Q: What does r²SCAN give for a (001)-oriented film of Au-Cu compound Au5Cu4 (thickness t ≈ 7 Å)?
A: The density of states within about 0.2 eV of the Fermi energy is 0.232 states/eV per atom.

Task: estimate the r²SCAN result for a tin atom occupying an iridium lattice site in copper iridium sulfide CuIrS2 in P21/m (1-in-8 replacement).
Answer: substitution energy 0.50 eV

Q: What does PBEsol give for Pb substituting for Ga (2-fold site) in ScNiGa4 in P21/m (1 in 16)?
A: The substitution energy is 1.21 eV.

Task: estimate the SG4 result for the niobium cobalt gallium germanide Nb4Co6GaGe in P-6m2.
Answer: density of states within about 0.4 eV of the Fermi energy 1.244 states/eV per atom

Q: What does PET-OMat-S (machine-learned potential) give for CuAlSeS in Cc?
A: The Debye temperature from elastic constants is 337.1 K.

Task: estimate the PBEsol result for an antimony atom occupying a sulfur lattice site (site 3 of 3) in calcium sulfide Ca6S5 in C2/m (1-in-15 replacement).
Answer: net μ_spin per cell 1 μ_B and maximum spin magnetic moment on a single atom 0.020 μ_B

Q: What does mBEEF give for a free-standing 2D crystal of Pt3TeSe5 in R3 (1L) (remark: doubtful)?
A: The electron affinity (EA) is 4.57 eV.

Q: What does PET-OMat-S (machine-learned potential) give for a neutral hafnium interstitial in Cs2HfBrI5 in I4mm (relative to the pure elements, supercell of 36 atoms)?
A: The E_form is 3.30 eV.

Q: What does HSE06 give for a (001)-oriented film of lanthanum nickel germanide La3Ni3Ge2 (film thickness ~8 Å, plane indexed on the ordered lattice, Y replacing the outermost La atoms)?
A: The computed band-gap energy is 0.00 eV.

Task: estimate the HSE06 result for the sodium strontium lanthanum sulfide NaSr2LaS4 in P2/m.
Answer: computed largest gap near EF 2.605 eV and computed ε(lowest unoccupied) − ε(highest occupied) 2.605 eV

Q: What does r²SCAN give for a neutral platinum vacancy (11-fold site) in platinum tin phosphide Pt5SnP in P4/mmm (supercell size: 28 atoms)?
A: The density of states within about 0.4 eV of the Fermi energy is 0.349 states/eV per atom.

Task: estimate the PBEsol result for neutral antisite strontium on the calcium sublattice in strontium calcium niobium oxide Sr2CaNbO6 in P21/c (supercell size: 40 atoms).
Answer: density of states within about 0.4 eV of the Fermi energy 0.952 states/eV per atom

Q: What does r²SCAN give for a neutral Mn-on-Pd antisite (site 5 of 5) in Mn3Pd12Sb in P4/mmm (32-atom cell)?
A: The mean outward relaxation of the nearest neighbours around the defect is 0.009 Å and the largest host-atom relaxation distance is 0.157 Å.

Task: estimate the TM result for the (100) surface of Sc5SbSe5 in C2/m (11.5 Å film).
Answer: density of states within about 0.2 eV of the Fermi energy 0.544 states/eV per atom

Task: estimate the r²SCAN result for a neutral scandium vacancy (site 2 of 4) in scandium indium aluminum nitride Sc4In3AlN8 in R3m (supercell size: 48 atoms) (remark: doubtful: the moment doesn't fit the electron count, so bands are partly filled on this k-mesh).
Answer: net μ_spin per cell 1.864 μ_B and maximum spin magnetic moment on a single atom 0.450 μ_B

Q: What does PBEsol give for the tantalum tungsten nitride TaWN in P31m?
A: The C33 is 455.4 GPa, the C44 is 181.9 GPa, the Poisson's ratio (Hill) is 0.305, the polycrystalline longitudinal sound velocity is 5.589 km/s, the polycrystalline transverse sound velocity is 2.959 km/s and the Debye temperature from elastic constants is 423.0 K.

Task: estimate the r²SCAN result for the (100) surface of Pt3Cu4 in I4/mmm (6.8 Å film).
Answer: density of states within about 0.2 eV of the Fermi energy 0.564 states/eV per atom

Q: What does PBEsol give for a neutral As interstitial in MoAs in P3m1 (36-atom cell, As-rich)?
A: The E_form is 5.37 eV.

Task: estimate the PET-OMat-S (machine-learned potential) result for the (11-20) face of rubidium chromium selenide RbCrSe2 in R3m (5.7 Å thick film).
Answer: γ_surf 0.35 J/m2

Task: estimate the HSE06 result for a neutral Mg interstitial in Mg14InBi in P4/mmm (32-atom cell, from the pure elements) (remark: doubtful: it includes the strain energy of another functional's geometry).
Answer: E_form 1.99 eV

Task: estimate the PBEsol result for the Pt-Ag compound PtAg3 in P-6m2.
Answer: C33 241.6 GPa, C44 32.40 GPa and Poisson's ratio (Hill) 0.353

Task: estimate the SOGGA result for a lead atom occupying a nickel lattice site in zirconium nickel silicide ZrNi2Si2 in I4/mmm (1-in-10 replacement).
Answer: density of states within about 0.4 eV of the Fermi energy 0.449 states/eV per atom

Q: What does r²SCAN give for the (1 0 0) face of niobium chromium nitride Nb4CrN5 in I4/m (10.3 Å thick film) (remark: doubtful)?
A: The γ_surf is 1.63 J/m2.

Q: What does PBEsol give for a sulfur atom occupying a bromine lattice site (3-fold site) in NaIBr3 in P-1 (1-in-18 replacement)?
A: The computed largest gap near EF is 0.834 eV and the computed ε(lowest unoccupied) − ε(highest occupied) is 0.350 eV.

Task: estimate the HSEsol result for GaAl5N6 in P3m1.
Answer: computed largest gap near EF 4.827 eV and computed ε(lowest unoccupied) − ε(highest occupied) 4.827 eV

Q: What does DD-RSH-CAM give for Br substituting for Se in KLi2SbSe4 in I-42m (1 in 16) (remark: doubtful)?
A: The computed largest gap near EF is 1.333 eV.

Q: What does HISS give for a nickel atom occupying a copper lattice site in Ba2Cu2SSe2 in C2/m (1-in-8 replacement)?
A: The computed largest gap near EF is 2.071 eV, the computed ε(lowest unoccupied) − ε(highest occupied) is 2.071 eV, the net μ_spin per cell is 1 μ_B and the maximum spin magnetic moment on a single atom is 0.943 μ_B.

Task: estimate the LDA result for Pb5S2Te3 in R-3m.
Answer: computed largest gap near EF 0.505 eV and computed ε(lowest unoccupied) − ε(highest occupied) 0.505 eV

Q: What does r2SCAN-L give for a neutral Pt vacancy (site 3 of 3) in SrPt3 in R-3m (36-atom cell)?
A: The density of states within about 0.4 eV of the Fermi energy is 0.583 states/eV per atom.

Q: What does HSE06 give for a neutral Pt vacancy (3-fold site) in Ca3Pt4Si2 in C2/m (27-atom cell)?
A: The density of states within about 0.4 eV of the Fermi energy is 0.385 states/eV per atom.

Task: estimate the PET-OMat-S (machine-learned potential) result for Be2Zn2TeS3 in Cm.
Answer: G_VRH 35.43 GPa, isotropic Young's modulus in the Voigt–Reuss–Hill (VRH) scheme 89.96 GPa, largest normal-mode wavenumber at the simulation cell's Brillouin-zone center 515.2 cm^-1, enthalpy of mixing ΔH_mix from the R3m end members BeZnTe2 and BeZnS2 103.7 meV per atom, Poisson's ratio (Hill) 0.270 and polycrystalline longitudinal sound velocity 5.303 km/s

Q: What does r²SCAN give for the (0 1 0) face of InGa2P2Sb in Cm (6.2 Å thick film)?
A: The electron affinity (EA) is 4.68 eV.